{"formula": "LiBiSn2O6", "sg": "R3", "case": "pressure: 8 GPa", "xc": "SCAN", "electron effective mass [m₀]": 0.78}
{"formula": "sodium cuprate(III) (NaCuO2)", "sg": "Cmcm", "xc": "r2SCAN meta-GGA", "unit cell dimension a [Å]": 3.558, "b-axis lattice constant [Å]": 10.82, "c-axis lattice parameter [Å]": 5.340, "ρ [g/cm3]": 3.830, "mean nearest-neighbour (NN) spacing [Å]": 1.947, "minimum distance from Cu to any other atom [Å]": 1.822}
{"formula": "RbInS2", "sg": "I-42d", "case": "pressure: 1.5 GPa", "xc": "GGA-PBEsol", "volume strain ε_V [%]": -6.307}
{"formula": "Ru3Pd2Ge2Si3", "sg": "Cmmm", "case": "pressure: 4.5 GPa", "xc": "GGA-PBEsol", "electronic DOS in a window of about ±0.2 eV centered on the Fermi energy [states/eV per atom]": 0.302}